[ωB97X-D3(BJ)] gas-phase reaction HfCpCl3 + cyclo[OSiH2OSiH2] → Hf(OSiH2OSiH2(cyclo[CHCHCHCHCH]))Cl3, second reactant: a molecular model of a siloxane ring of two Si; surface modeled: silica: distance in the product between the formerly bonded Hf and C atoms = 3.34 Å, Mayer bond order of the broken Hf-C bond in the product = 0.21, d(Hf–O) of the new bond in the product = 1.91 Å, MBO(Hf–O) for the new bond in the product = 1.06, d(Si–C) of the new bond in the product = 1.89 Å, MBO(Si–C) for the new bond in the product = 0.94
[ωB97X-D3(BJ)] transition state of the gas-phase reaction HfCp2Cl2 + SiF(OH)(OSiH3)2 → Hf(OSiF(OSiH3)2)CpCl2 + CpH, singlet path; second reactant: a molecular model of a silanol beside a fluoride; surface modeled: silica: interatomic distance R(Hf-C) of the cleaving bond = 2.54 Å, Mayer bond order (MBO) of the Hf–C bond being broken = 0.78, interatomic distance R(H-O) of the cleaving bond = 1.27 Å, Mayer bond order (MBO) of the H–O bond being broken = 0.33, r_Hf–O (forming bond) = 2.10 Å, Hf–O Mayer bond order (forming bond) = 0.59
[ωB97X-D3(BJ)] gaseous Hf(tBu)(OMe)3, name: (tert-butyl)trimethoxohafnium: Hf–C interatomic distance (central atom to ligand) = 2.232 Å, Hf–O interatomic distance (central atom to ligand) = 1.930 Å, angle C-Hf-O = 104 °, O–Hf–O valence angle = 114 °
[ωB97X-D3(BJ)] gas-phase reaction HfCpCl3 + Si(OCH3)(OSiH3)3 → Hf(CH3O)Cl3 + Si(OSiH3)3(cyclo[CHCHCHCHCH]), second reactant: a molecular model of a methoxy group; surface modeled: silica: first reactant's reacting Hf–C bond length = 2.47 Å, Mayer bond index for the Hf-C bond that reacts in the first reactant = 1.82, Hirshfeld charge of Hf in the first reactant = 0.56 e, length of the reacting Si–O bond in the second reactant = 1.62 Å, Mayer's bond order for the reacting silicon-oxygen bond in the second-listed reactant = 1.24, Hirshfeld charge q(Si) at the reaction centre of the second reactant = 0.6 e
[ωB97X-D3(BJ)] gas-phase reaction Hf(CH3)2Cp2 + SiF(OH)(OSiH3)2 → Hf(OSiF(OSiH3)2)(CH3)2Cp + CpH, second reactant: a molecular model of a silanol beside a fluoride; surface modeled: silica: first reactant's reacting Hf–C bond length = 2.50 Å, Mayer bond index for the Hf-C bond that reacts in the first reactant = 1.67, Hirshfeld charge of Hf in the first reactant = 0.53 e, length of the reacting H–O bond in the second reactant = 0.96 Å, Mayer's bond order for the reacting hydrogen-oxygen bond in the second-listed reactant = 0.93
[ωB97X-D3(BJ)] transition state of the gas-phase reaction Hf(CH3)2Cp2 + SiH3OH → Hf(OSiH3)(CH3)Cp2 + CH4, singlet path; second reactant: a molecular model of a lone silanol, in its smallest model; surface modeled: silica: interatomic distance R(Hf-C) of the cleaving bond = 2.53 Å, Mayer bond order (MBO) of the Hf–C bond being broken = 0.70, interatomic distance R(H-O) of the cleaving bond = 1.07 Å, Mayer bond order (MBO) of the H–O bond being broken = 0.59, r_Hf–O (forming bond) = 2.31 Å, Hf–O Mayer bond order (forming bond) = 0.37
[ωB97X-D3(BJ)] the transition state of the gas-phase reaction Hf(CH3)2Cp2 + Si(OH)2(OSiH3)2 → Hf(OSi(OH)(OSiH3)2)(CH3)Cp2 + CH4, singlet path; second reactant: a molecular model of a geminal silanol; surface modeled: silica: interatomic distance R(Hf-C) of the cleaving bond = 2.51 Å, Mayer bond order (MBO) of the Hf–C bond being broken = 0.72, interatomic distance R(H-O) of the cleaving bond = 1.07 Å, Mayer bond order (MBO) of the H–O bond being broken = 0.59, r_Hf–O (forming bond) = 2.33 Å, Hf–O Mayer bond order (forming bond) = 0.32
[ωB97X-D3(BJ)] gaseous HfEtCl3⁺, doublet, cation of: trichloro(ethyl)hafnium: Hf–C interatomic distance (central atom to ligand) = 2.434 Å, Hf–Cl interatomic distance (central atom to ligand) = 2.275 Å, smallest carbon–hafnium–chlorine angle = 99 °, largest carbon–hafnium–chlorine bond angle = 112 °, smallest ∠(Cl–Hf–Cl) = 112 °, θ_max(Cl–Hf–Cl) = 114 °